First-principles data

When the reaction Ru(tmm)(CO)3 → Ru(tmm)(CO)2* + CO* (Ru(tmm)(CO)3 = tricarbonyl(trimethylenemethane)ruthenium) at a full inhibitor layer of 3-hexyne (bound by hexyne → C6H9* + ½ H2; 3.2 per nm²) on pristine Ru(0001) (1.57 nm² surface unit cell) is calculated with r2SCAN+rVV10 (remark: not checked against measurements), the transition-state energy (relative to the separated reactants) is 1.54 eV, the activation barrier (from the adsorbed state) is 1.99 eV, the shift of the transition-state energy by the inhibitor (inhibited less uninhibited surface, each at its best site) is 5.48 eV and the reaction energy (from the separated reactants to the adsorbed products) is -0.48 eV.

When the gas-phase dissociation Rh(Me-amd)(cod) → Rh(cod) + Me-amd (Me-amd: N,N'-dimethylacetamidinato, cod: 1,5-cyclooctadiene) is calculated with ωB97M-V//ωB97X-D3(BJ) (remark: not checked against measurements), the bond dissociation energy at 0 K is 3.81 eV.

We ran ωB97M-V//r2SCAN+rVV10 on the reaction Zn* + 2 F* + HCl(g) → Zn vacancy + ZnFCl(g) + HF(g) at a top Zn atom (originally bonded to 5 F) on ZnF2(110) (1.65 nm² cell) (remark: r2SCAN+rVV10 missed its lab check on which materials etch) and found that its overall reaction energy per atom removed is 3.17 eV.

When a Pbcn HfO2 (111) slab in vacuum (5 cation layers) (Miller indices referred to a 4.9 × 5.7 × 5.2 Å cell, NH substituted for O, 2 per 48 Å² surface cell on each side) is calculated with r2SCAN+rVV10 (remark: not checked against measurements; it may have no barrier to the lower form; sensitive to the arrangement of H; only metastable), the mean cation Bader charge in cation layer 1 (counted from the face with the higher vacuum level) is 2.55 e, the mean cation Bader charge in cation layer 2 (counted from the face with the higher vacuum level) is 2.66 e, the mean cation Bader charge in cation layer 3 (counted from the face with the higher vacuum level) is 2.67 e, the mean cation Bader charge in cation layer 4 (counted from the face with the higher vacuum level) is 2.63 e and the mean cation Bader charge in cation layer 5 (counted from the face with the higher vacuum level) is 2.60 e.

When the etch step (*Si)SiBr3 + HF(g) + H2O(g) → *SiH + H2O(g) + SiBr3F(g) (HF breaking the last Si-Si back bond, with H2O as the proton's relay) on Si(111) terminated with one H per outermost Si atom (surface unit cell of 1.15 nm²) is calculated with RPBE//r2SCAN+rVV10 (remark: r2SCAN+rVV10 missed its lab check on barriers; a higher saddle may lie on the way; the saddle covers only a later part of the step), the activation barrier (from the adsorbed state) is 2.07 eV and the transition-state energy (relative to the separated reactants) is 1.77 eV.

When a Si atom (bonded to 1 H at 1.51 Å and 4 O at 1.71 to 1.74 Å; bonded to the added H; 3.2 Å into the amorphous SiO2 from the interface) at interstitial H (charge -1; 4.3 Å into the amorphous SiO2 from the interface) in a stack of SiO2 on Si0.75Ge0.25(001) biaxially strained to the Si lattice constant is calculated with r2SCAN ΔSCF on HSE06 geometries (remark: atoms' shifts narrowly missed their lab check; one small model of the interface; the alloy is an ordered stand-in; the frozen core made Si's shifts 12% too large in test molecules; includes this model's interface dipole), the core-level Si 2p binding-energy shift (relative to the mean line inside the Si0.75Ge0.25 without the defect) is 2.34 eV.

When a Zn atom (bonded to 4 O at 1.87 to 2.35 Å) in amorphous multicomponent oxide with In, Ga and Zn cations in a mole ratio of 4:2:3 (pristine, quenched model 6) is calculated with r2SCAN (remark: such values missed their lab check; a learned potential made the glass; the sign means little, as η is near 1), the quadrupole coupling C_Q of ⁶⁷Zn is -33.5 MHz and the field-gradient asymmetry η is 0.99.

We ran ωB97M-V//ωB97X-D3(BJ) on the gas-phase dissociative ionization e⁻ + InCpCl2 → InCl2⁺ + Cp + 2 e⁻ (remark: not checked against measurements) and found that its thermochemical threshold energy at 0 K is 10.28 eV.